First-principles data

Calculations on LiCoNiGe in F-43m with r2SCAN yield an enthalpy of formation of -0.24 eV atom⁻¹.
With r2SCAN, we obtain for RbNa(N3)2 in C2/m an enthalpy of formation of -0.13 eV atom⁻¹.